Compound, Space group, Method, V/N [Å^3/atom]
rhombohedral Rb2BaCr2O8, "R-3m, #166", r²SCAN+rVV10, 16.1
hexagonal Cs2RuO3, "P-62c, #190", r2SCAN meta-GGA, 27.5